{"compound": "pyridine adsorbed on bare amorphous Al2O3", "system": "0.90 intact molecules per nm²", "method": "r²SCAN+rVV10", "remark": "one small patch, and a learned potential made the glass; a bond of the surface opens", "shortest bond from adsorbate N to surface Al [Å]": 2.00, "largest change in C-N bond length on adsorption [Å]": 0.014}